DFT results

When monoclinic Ag24P23RuS24 (Cm) is calculated with r²SCAN, the average volume per atom is 20.8 Å3/atom. When a (110) slab of cubic Cu4GdHg (F-43m) is calculated with r²SCAN, the vacuum work function is 4.21 eV. When the neutral V_In defect in tetragonal In5LaPd (P4/mmm) (In-rich) is calculated with GGA-PBEsol, the ΔE_f is 1.01 eV. When triclinic GeLi2S3TeZn (P1) is calculated with HSE, the calculated energy gap is 3.03 eV.